Simulation summary

[optB88-vdW//rev-vdW-DF2] CCHCHCCHC* → CCHCHC* + CHC* on Si-terminated C54-TiSi₂(111) (remark: the same calculation in rev-vdW-DF2 missed its lab check; the surface itself rearranges): activation barrier from the adsorbed reactant = 1.80 eV
[r²SCAN] amorphous In-Ga-Zn-O (In:Ga:Zn = 5:1:6), O atom (bonded to 1 Ga and 3 Zn; 2.71 Å from the defect) at an O vacancy holding one H (charge -1; as H on metal; the missing O was bonded to 1 In, 1 Ga and 1 Zn; nearest metals Ga at 1.8 Å, Zn at 2.1 Å, In at 2.7 Å, In at 3.0 Å and Zn at 3.0 Å) (remark: such values missed their lab check; a learned potential made the glass; it may ionize in a larger cell; metals trap two of the electrons, and in HSE06 such forms are almost never as stable as charge +1; includes a lasting rearrangement of the glass): quadrupole coupling C_Q of ¹⁷O = -3.23 MHz, field-gradient asymmetry η = 0.43
[ωB97M-V//ωB97X-D3(BJ)] the gas-phase dissociation SbEt⁻ → Sb⁻ + C2H5 (remark: not checked against measurements): dissociation energy at 0 K = 1.93 eV
[HSE06 ΔSCF on r2SCAN+rVV10 geometries] α-cristobalite SiO₂(101) surface with 4.9 single silanol groups per nm², F atom (bonded to Al; accepting an H bond from O; one of 2 alike) of intact adsorbed AlF3, adsorbed at an areal density of 0.61/nm² (remark: its lab check passed, but had no case like this): core-level F 1s binding energy (from the vacuum level of the adsorbate-free surface, calibrated to one measured line) = 691.46 eV